First-principles data

1. C18H10Cr2O6 in P21/c: r2SCAN+rVV10 energy above the ground-state hull 374 meV per atom, cohesive energy per atom 5.47 eV per atom, calculated density 1.86 g/cm^3